AuLaSe2 (C2/m, no. 12), -2% isotropic strain within the (001) plane; SevenNet-0 (machine-learned potential); atomic volume 30.2 Å³ per atom
TaNbSi3C5 (P3m1), at 4.5 GPa; r²SCAN+SOC; atomic volume 11.7 Å³ per atom
GaIn3PSb3 (Amm2, no. 38); MACE-MPA-0 (machine-learned potential); atomic volume 32.3 Å³ per atom
MgCdSe2 (P-4m2); PBEsol; atomic volume 27.1 Å³ per atom
AgCuBr2 (P-4m2, no. 115); GFN1-xTB (tight binding); atomic volume 27.8 Å³ per atom
AlCo2Si2 (P-3m1, no. 164), -0.75% isotropic strain within the (10-10) plane; r²SCAN; atomic volume 11.9 Å³ per atom
Fe2Mn (Cmcm, no. 63), -1.2% isotropic strain within the (100) plane; MEAM (force field); atomic volume 11.8 Å³ per atom
Sr2TlTaO6 (C2/m); MACE-MPA-0 (machine-learned potential); atomic volume 14.6 Å³ per atom